First-principles data

With r²SCAN, we obtain for a hafnium substitutional on titanium (HfTi) (6-fold site) in Ti₄C₃Bi (space group P6₃/mmc, #194) (3.12% Hf doping) a cell length a of 3.181 Å, a length of lattice vector c of 23.74 Å, an average bond length at the dopant site (6 nearest neighbors) of 2.276 Å and a change in cell volume per atom of 0.709 %. With SevenNet-l3i5 (machine-learned potential), we obtain for the (110) surface of RbTlO (space group C2/m) (10.6 Å film) a surface energy σ of 0.19 J/m2. Calculations on PdPt₃Te₅Se₃ (space group R3, #146) with MACE-MPA-0 (machine-learned potential) yield a heat of formation of -0.30 eV/atom. Calculations on a rhenium substitutional on manganese (ReMn) in Rb₂NaMnO₄ (space group P2₁/m, #11) (1/4 substitution) with PBEsol yield a total spin magnetic moment of the cell of 6 Bohr magnetons and a largest atomic spin magnetic moment of 1.447 Bohr magnetons. With PBEsol+DMFT, we obtain for Ti₄O (space group Pmmm, #47) a largest local d moment surviving at long times in the paramagnet of 0.197 Bohr magnetons and a maximum equal-time d-shell moment of 1.655 Bohr magnetons. Calculations on an YIrZn(1 0 0) slab (space group Cmcm, #63) (t_film = 4.1 Å) with PET-OMAD-S (machine-learned potential) yield a surface energy σ of 1.48 J/m2. With r²SCAN, we obtain for Cu₆GaGe (space group Pmm2, #25) a mean density of states in a window of roughly ±0.4 eV centred on EF of 0.290 states/eV per atom. Calculations on Fe₆PdPt (space group P4/mmm, #123) with MACE-MPA-0 (machine-learned potential) yield an energy relative to the composition-weighted average of Fe₃Pt and Fe₃Pd in their Pm-3m forms of 1.584 meV/atom.